{"formula": "trigonal LaGaGe", "sg": "P3m1", "xc": "WC", "calculated gap between filled and empty levels [eV]": 0.000}
{"formula": "trigonal Hf₂ZrTiS₈", "sg": "P3m1", "case": "V_S⁰ (site 6 of 8), 36-atom supercell", "xc": "SCAN+rVV10", "calculated gap between filled and empty levels [eV]": 0.000}
{"formula": "rhombohedral In₅Ga₂P₇", "sg": "R3m", "case": "Ru_Ga (site 2 of 2), 1 of 6 replaced", "xc": "HSE06", "calculated gap between filled and empty levels [eV]": 0.000, "net spin moment of the cell [μB]": 1, "largest spin moment on one atom [μB]": 0.549}
{"formula": "monoclinic GaAl₇N₄P₄", "sg": "Cm", "case": "V_P⁰ (site 4 of 4), 48-atom supercell", "xc": "PBEsol", "remark": "doubtful: the moment doesn't fit the electron count, so bands are partly filled on this k-mesh", "calculated gap between filled and empty levels [eV]": 0.000}